The complex formed by Mg on the Al site and Ga on the Al site in sapphire (Al₂O₃) (charge 0, spin 1/2, about C1 symmetry, nucleus: Al with 6 O at 1.83 to 2.01 Å, 1.84 Å from the atom with the most spin) was studied in HSE06 (remark: the isotropic part lacks core polarization), where its principal ²⁷Al hyperfine value (smallest in size) equals -22.7 MHz, its principal ²⁷Al hyperfine value (middle in size) equals -25.6 MHz and its principal ²⁷Al hyperfine value (largest in size) equals -26.2 MHz.
Hf on Al's site next to Zn on Al's site in wurtzite AlN (P63mc) (charge +1, spin 1/2, about Cs symmetry, nucleus: Al with 4 N at 1.89 to 1.90 Å, 2.89 Å from the atom with the most spin) was studied in HSE06 (remark: the isotropic part lacks core polarization), where its principal ²⁷Al hyperfine value (smallest in size) equals 6.59 MHz, its principal ²⁷Al hyperfine value (middle in size) equals 6.60 MHz and its principal ²⁷Al hyperfine value (largest in size) equals 7.82 MHz.